Simulation summary

At the r2SCAN with semicore states level, a Zn atom (bonded to 4 O at 1.90 to 2.21 Å) in amorphous Ga-Zn oxide (Ga:Zn = 1:2) (defect-free, quenched sample 2) (remark: such values missed their lab check; a learned potential made the glass) shows a quadrupole coupling C_Q of ⁶⁷Zn of 27.6 MHz. At the r2SCAN meta-GGA level, a Zn atom (bonded to 4 O at 1.88 to 2.12 Å) in amorphous multicomponent oxide with In, Ga and Zn cations in a mole ratio of 2:2:1 (undefected host, quenched structure no. 2) (remark: such values missed their lab check; a learned potential made the glass; the sign means little, as η is near 1) shows a quadrupole coupling C_Q of ⁶⁷Zn of 22.6 MHz and a field-gradient asymmetry η of 0.99. According to r2SCAN meta-GGA, a Zn atom (with a share of the trapped electrons; neighbours O at 1.85, 2.08 and 2.13 Å; nearest metal In at 2.53 Å; 4.87 Å from the defect) at interstitial H (charge -1; as a hydroxyl; nearest metals Zn at 2.1 Å, Ga at 2.3 Å, Ga at 2.5 Å, In at 2.9 Å and In at 3.2 Å) in InGaZnO₄ quenched into the amorphous state at 270 K ps⁻¹ (remark: such values missed their lab check; a learned potential made the glass; metals trap two of the electrons, and in HSE06 such forms are almost never as stable as charge +1; includes a lasting rearrangement of the glass) has a quadrupole coupling C_Q of ⁶⁷Zn of -29.0 MHz and a field-gradient asymmetry η of 0.43. At the HSE06 on r2SCAN geometries level, a Zn atom (bonded to 4 O; 3.15 Å from the defect) at interstitial H (charge -1; as H on metal; nearest metals In at 1.9 Å, In at 1.9 Å, In at 3.1 Å, Zn at 3.1 Å and Zn at 3.2 Å) in indium zinc oxide (amorphous, 1 In per 2 Zn) (remark: such values missed their lab check; a learned potential made the glass; usually not the lowest form at this charge) shows a quadrupole coupling C_Q of ⁶⁷Zn of 17.1 MHz. According to r2SCAN meta-GGA, a Zn atom (bonded to 4 O; 3.03 Å from the defect) at an O vacancy holding two H (charge 0; as two H on metals; the missing O was bonded to 1 In, 1 Ga and 2 Zn; nearest metals Zn at 2.0 Å, Zn at 2.0 Å, Ga at 2.5 Å, In at 2.8 Å and Zn at 3.1 Å) in amorphous multicomponent oxide with In, Ga and Zn cations in a mole ratio of 2:1:2 (remark: such values missed their lab check; a learned potential made the glass; includes a lasting rearrangement of the glass) has a quadrupole coupling C_Q of ⁶⁷Zn of -19.6 MHz and a field-gradient asymmetry η of 0.24. At the r2SCAN meta-GGA level, a Zn atom (bonded to 4 O; 3.43 Å from the defect) at interstitial H (charge +1; as a hydroxyl; nearest metals Zn at 2.6 Å, In at 2.7 Å, In at 2.7 Å, In at 2.9 Å and Zn at 2.9 Å) in amorphous In-Ga-Zn oxide (In:Ga:Zn = 5:1:6) (remark: such values missed their lab check; a learned potential made the glass) shows a quadrupole coupling C_Q of ⁶⁷Zn of 7.1 MHz and a field-gradient asymmetry η of 0.87. At the HSE06 on r2SCAN geometries level, a Zn atom (bonded to 4 O; 3.72 Å from the defect) at an O vacancy holding one H (charge -1; as H on metal; the missing O was bonded to 3 In and 1 Zn; nearest metals In at 1.8 Å, In at 2.0 Å, Zn at 2.1 Å, In at 3.2 Å and In at 3.4 Å) in indium zinc oxide (amorphous, 2 In per 1 Zn) (remark: such values missed their lab check; a learned potential made the glass; it may ionize in a larger cell; metals trap two of the electrons, and in HSE06 such forms are almost never as stable as charge +1; includes a lasting rearrangement of the glass) shows a quadrupole coupling C_Q of ⁶⁷Zn of -34.5 MHz. According to HSE06 on r2SCAN geometries, a Zn atom (bonded to 4 O; 3.27 Å from the defect) at an O vacancy holding one H (charge +1; as H on metal; the missing O was bonded to 1 Ga and 2 Zn; nearest metals Zn at 1.9 Å, Ga at 1.9 Å, Zn at 2.3 Å, Zn at 3.5 Å and In at 3.6 Å) in amorphous multicomponent oxide with In, Ga and Zn cations in a mole ratio of 1:1:4 (remark: such values missed their lab check; a learned potential made the glass; the sign means little, as η is near 1) has a quadrupole coupling C_Q of ⁶⁷Zn of 12.2 MHz.